Within RPBE ΔSCF on r2SCAN+rVV10 geometries, an N atom (in C4H12N2Ti; bonded to 2 C and Ti) of the adsorbed product of the step Ti(NMe2)3* → Ti(NMe2)2* + NMe2* (earlier: Ti(NMe2)4 dissociates at its bond to NMe2) on clean (110) surface of molybdenum (coverage 0.89 per nm²) (remark: not checked against measurements; the product may have lower forms; the hole is probably overscreened in this small cell) is found to have a N 1s binding energy shift with respect to N bound to 2 C and one Ti in gas-phase TDMAT (work function of the adsorbate-free surface added) of -0.41 eV.

An N atom (in C2H6N; bonded to 2 C, and to Si of the surface) of reacted ZrCp(NMe2)3 (split into C9H17N2Zr (on O) and C2H6N (on Si)) on dried non-crystalline SiO₂ with strained, surface-exposed Si and free OH at an areal density of 1.4 nm⁻² (coverage 0.69 per nm²) was studied in PBEsol ΔSCF on r2SCAN+rVV10 geometries (remark: not checked against measurements; one small patch, and a learned potential made the glass; the surface is metastable, as it has a lower form; other products may be lower), where its ΔE_B(N 1s) referenced to the mean of 3 N atoms bonded to 2 C and Zr in gas-phase CpZr(NMe2)3 equals 1.28 eV.